Computed values

DFT (r2SCAN) predicts that an In atom (bonded to 5 O; to 6 O without the defect; 2.72 Å from the defect) at interstitial H (charge -1; as a hydroxyl; nearest metals Zn at 2.3 Å, Zn at 2.6 Å, Zn at 2.6 Å, In at 2.7 Å and Zn at 2.9 Å) in InGaZnO<sub>4</sub> quenched into the amorphous state at 3 K ps⁻¹ (remark: not checked against measurements; a learned potential made the glass; metals trap two of the electrons, and in HSE06 such forms are almost never as stable as charge +1; includes a lasting rearrangement of the glass; without the cell's charged background, about 0.2 eV higher per unit of positive charge; with the core hole its sign may differ) has an initial-state In 1s binding energy relative to the average for indium in the defect-free film of -0.06 eV and an In 1s binding energy shift in the initial-state approximation, relative to the same atom without the defect of 0.19 eV.